First-principles data

Within PBEsol on HSE06 geometries, B on Ga's site next to interstitial F in wurtzite GaN (P63mc) (charge 0, spin 1/2, about Cs symmetry, nucleus: Ga with 4 N at 1.90 to 1.94 Å, 1.9 Å from the atom with the most spin, mean of 2 alike) is found to have an e²qQ/h for ⁶⁹Ga of -20.6 MHz and an integrated spin magnetization in the atom's Voronoi volume of -0.002 electrons.